Within r²SCAN, P_S in Y2S2Se (space group Immm, #71) (1 of 14 replaced) is found to have a cell parameter a of 4.050 Å, a unit cell dimension b of 5.404 Å, a cell length c of 12.66 Å, a ⟨d⟩ from the doped site to its 4 NNs of 2.784 Å and a relative change in volume per atom of 0.163 %. ZrPS (space group P4/nmm, #129) was studied in r²SCAN, where its cell parameter a equals 3.609 Å, its cell length c equals 7.842 Å, its calculated density equals 5.014 g cm⁻³, its mean nearest-neighbor separation equals 2.656 Å and its shortest interatomic contact equals 2.552 Å. Ga_Ta in ferroelectric LiTaO3 (doped with 25% gallium) was studied in HSE, where its cell parameter a equals 5.100 Å, its cell length c equals 13.98 Å, its ⟨d⟩ from the doped site to its 6 NNs equals 1.987 Å and its relative change in volume per atom equals -0.132 %. LaRu2SiAs (space group I4mm, #107) was studied in r²SCAN, where its cell parameter a equals 4.221 Å and its cell length c equals 10.22 Å. Within r²SCAN, B_C (next to 4 Hf and 2 Zr) in HfZr2C3 (space group I4/mmm, #139) (1 of 15 replaced) is found to have a cell parameter a of 3.323 Å, a cell length c of 14.09 Å, a ⟨d⟩ from the doped site to its 6 NNs of 2.387 Å and a relative change in volume per atom of 0.672 %. RhCo3PtAg (space group Cm) was studied in r²SCAN, where its cell parameter a equals 8.747 Å, its unit cell dimension b equals 2.710 Å and its cell length c equals 7.498 Å. TaTi2Sn2Se10 (space group P3m1, #156) was studied in r²SCAN+D3(BJ), where its cell parameter a equals 3.654 Å and its cell length c equals 30.79 Å. Sb substituting for Ge in GeS2 (space group I-42d) (1 in 16) was studied in r²SCAN, where its cell parameter a equals 5.721 Å, its cell length c equals 9.048 Å, its ⟨d⟩ from the doped site to its 4 NNs equals 2.507 Å and its relative change in volume per atom equals 1.842 %. In_Ga in Sc2GaAl2N5 (space group R-3m, #166) (1 of 4 replaced) was studied in r²SCAN, where its cell parameter a equals 3.048 Å, its cell length c equals 36.95 Å, its ⟨d⟩ from the doped site to its 6 NNs equals 2.210 Å and its relative change in volume per atom equals 1.818 %. Within r²SCAN, GaAlN2 (space group P4/nmm, #129) is found to have a cell parameter a of 2.919 Å and a cell length c of 8.284 Å. Zr_Ti in TiRhPdCu (space group Pmmm, #47) (1 of 8 replaced) was studied in r²SCAN, where its cell parameter a equals 3.524 Å, its unit cell dimension b equals 3.848 Å, its cell length c equals 4.090 Å, its ⟨d⟩ from the doped site to its 12 NNs equals 2.747 Å and its relative change in volume per atom equals 1.276 %. Within r²SCAN, Pt substituting for Rh (site 2 of 2) in NbRh (space group P2/m) (1 in 12) is found to have a cell parameter a of 4.876 Å, a unit cell dimension b of 2.834 Å, a cell length c of 7.022 Å, a ⟨d⟩ from the doped site to its 12 NNs of 2.827 Å and a relative change in volume per atom of 0.232 %. Within r²SCAN, GeSi2 (space group P-3m1, #164) is found to have a cell parameter a of 3.883 Å and a cell length c of 19.27 Å. Within r²SCAN, Mo substituting for Ti (3-fold site) in Hf4Ti4C5 (space group R3m) (25% Mo) is found to have a cell parameter a of 6.325 Å, a cell length c of 15.44 Å, a ⟨d⟩ from the doped site to its 3 NNs of 2.112 Å and a relative change in volume per atom of -1.095 %. Within GGA-PBEsol, N_O (next to 2 Ta) in NaBa3Ta2O9 (space group P-3m1, #164) (1 of 18 replaced) is found to have a cell parameter a of 5.876 Å, a cell length c of 7.255 Å, a ⟨d⟩ from the doped site to its 2 NNs of 2.170 Å and a relative change in volume per atom of 1.198 %. LaY4P5 (space group Immm, #71) was studied in r²SCAN, where its cell parameter a equals 4.070 Å, its unit cell dimension b equals 5.774 Å, its cell length c equals 20.39 Å, its calculated density equals 4.502 g cm⁻³, its mean nearest-neighbor separation equals 2.851 Å and its shortest interatomic contact equals 2.836 Å. Within r²SCAN, YRh2Bi2 (space group Pmmn, #59) is found to have a cell parameter a of 4.622 Å, a unit cell dimension b of 4.808 Å, a cell length c of 10.10 Å, a calculated density of 10.54 g cm⁻³, a mean nearest-neighbor separation of 2.863 Å and a shortest interatomic contact of 2.851 Å. CdZnSnO4 (space group Pmma, #51) was studied in r²SCAN, where its cell parameter a equals 6.186 Å, its unit cell dimension b equals 3.262 Å and its cell length c equals 8.966 Å. Within r²SCAN+rVV10, Te_Hf in CdI2-type HfS2 (1 of 9 replaced) is found to have a cell parameter a of 3.655 Å, a cell length c of 5.881 Å, a ⟨d⟩ from the doped site to its 6 NNs of 2.620 Å and a relative change in volume per atom of 1.355 %. LiScPdSn (space group F-43m) was studied in r²SCAN, where its cell parameter a equals 6.494 Å, its calculated density equals 6.718 g cm⁻³, its mean nearest-neighbor separation equals 2.812 Å and its shortest interatomic contact equals 2.812 Å. Within r²SCAN, W_Hf (site 1 of 4) in TiHf4NbC6 (space group P3m1, #156) (1 of 16 replaced) is found to have a cell parameter a of 3.218 Å, a cell length c of 15.74 Å, a ⟨d⟩ from the doped site to its 6 NNs of 2.226 Å and a relative change in volume per atom of -1.017 %. SrAg2Al2 (space group Cmme, #67) was studied in r²SCAN, where its cell parameter a equals 6.293 Å, its unit cell dimension b equals 6.324 Å and its cell length c equals 11.04 Å. Cd_In in Ba2InGa3Ge4 (space group P-4m2, #115) (1 of 4 replaced) was studied in r²SCAN, where its cell parameter a equals 4.863 Å, its cell length c equals 10.11 Å, its ⟨d⟩ from the doped site to its 4 NNs equals 2.769 Å and its relative change in volume per atom equals -0.524 %. Re_Mo (site 3 of 4) in WMo4S8Se2 (space group Cm, #8) (1 of 12 replaced) was studied in r²SCAN+D3(BJ), where its cell parameter a equals 5.532 Å, its unit cell dimension b equals 3.194 Å, its cell length c equals 31.17 Å, its ⟨d⟩ from the doped site to its 6 NNs equals 2.440 Å and its relative change in volume per atom equals -0.217 %.